Simulation summary

| formula | symmetry | theory | result |
|---|---|---|---|
| PdTe | Fm-3m | r²SCAN | mean Bader charge on palladium atoms -0.10 e; mean Bader charge on tellurium atoms 0.10 e |
| SrRh2Ga | R-3m | r²SCAN | mean Bader charge on strontium atoms 1.30 e; mean Bader charge on rhodium atoms -0.80 e; mean Bader charge on gallium atoms 0.29 e |
| RbK2CmV2O8 | P-3m1 | r²SCAN | mean Bader charge on rubidium atoms 0.89 e; mean Bader charge on potassium atoms 0.86 e; average Bader charge of Cm 2.18 e; mean Bader charge on vanadium atoms 2.24 e; mean Bader charge on oxygen atoms -1.16 e |
| U2Mn2C3 | C2/m | r²SCAN | mean Bader charge on uranium atoms 1.37 e; mean Bader charge on manganese atoms 0.87 e; mean Bader charge on carbon atoms -1.50 e |
| Tl4P2O7 | C2/c | r²SCAN | mean Bader charge on thallium atoms 0.77 e; mean Bader charge on phosphorus atoms 3.84 e; mean Bader charge on oxygen atoms -1.54 e |
| Ti2W4Al3C3 | C2/c | r²SCAN | mean Bader charge on titanium atoms 1.43 e; mean Bader charge on tungsten atoms 0.19 e; mean Bader charge on aluminum atoms 0.51 e; mean Bader charge on carbon atoms -1.71 e |
| CrV3S8 | P-6m2 | r2SCAN+rVV10 | mean Bader charge on chromium atoms 1.25 e; mean Bader charge on vanadium atoms 1.50 e; mean Bader charge on sulfur atoms -0.72 e |
| LiVO2 | C2/m | r2SCAN+U | mean Bader charge on lithium atoms 0.90 e; mean Bader charge on vanadium atoms 1.89 e; mean Bader charge on oxygen atoms -1.40 e |
| BaPt3Si | P4mm | r²SCAN | mean Bader charge on barium atoms 1.32 e; mean Bader charge on platinum atoms -0.92 e; mean Bader charge on silicon atoms 1.46 e |
| Y8As4PSe3 | R-3m | r²SCAN | mean Bader charge on yttrium atoms 1.79 e; mean Bader charge on arsenic atoms -1.94 e; mean Bader charge on phosphorus atoms -2.00 e; mean Bader charge on selenium atoms -1.53 e |
| AcCu2GeSi | I4mm | r²SCAN | mean Bader charge on actinium atoms 1.68 e; mean Bader charge on copper atoms -0.23 e; mean Bader charge on germanium atoms -0.71 e; mean Bader charge on silicon atoms -0.50 e |
| Sr2CuIn7 | P-4m2 | r²SCAN | mean Bader charge on strontium atoms 1.40 e; mean Bader charge on copper atoms -0.37 e; mean Bader charge on indium atoms -0.35 e |
| ZrCoGa | P-62m | r²SCAN | mean Bader charge on zirconium atoms 1.48 e; mean Bader charge on cobalt atoms -1.08 e; mean Bader charge on gallium atoms -0.40 e |
| K4ReN3 | C2/c | r²SCAN | mean Bader charge on potassium atoms 0.79 e; mean Bader charge on rhenium atoms 1.30 e; mean Bader charge on nitrogen atoms -1.48 e |
| AuSc7S5 | Cmcm | r²SCAN | mean Bader charge on gold atoms -2.51 e; mean Bader charge on scandium atoms 1.53 e; mean Bader charge on sulfur atoms -1.65 e |
| SmCuS2 | P21/c | r²SCAN | mean Bader charge on samarium atoms 1.93 e; mean Bader charge on copper atoms 0.45 e; mean Bader charge on sulfur atoms -1.19 e |